First-principles data

crystal	symmetry	system	method	result
La2Rh3Ga5 intermetallic	Ibam	-	r2SCAN	bulk modulus B 116 GPa
manganese niobium oxide Mn3Nb6O11	P-3m1	-	r2SCAN+U	theoretical minimum direct band gap 0.97 eV
high-temperature LaBO3	-	-	the Bethe-Salpeter equation for an X-ray absorption spectrum (on r2SCAN's bands)	O K-edge XANES first-peak cross section (BSE) 1.71 Mb
lithium zinc gallium selenide LiZn2GaSe4	I-42m	-	r2SCAN	bulk modulus B 52 GPa
Ag2GaBO4	I-4	-	perturbation theory (r2SCAN)	electronic relative permittivity εel provided to AMSET 4.5
barium scandium telluride Ba3ScTe5	P63/mcm	(10-10) facet	r2SCAN+rVV10	surface energy σ 0.50 J/m^2
LiTlC4N4	P-43m	-	a calculation of effective masses (r2SCAN on HSE06's structure, without spin-orbit coupling)	VB1–VB2 splitting at the VBM 0.00 eV
Sr3Ga3Al	Imm2	-	r2SCAN+rVV10	ρ_calc 4.09 g/cc; formation energy with respect to competing phases 22 meV per atom; atomization energy per atom 3.14 eV per atom; DOS at the Fermi level 0.59 per eV per atom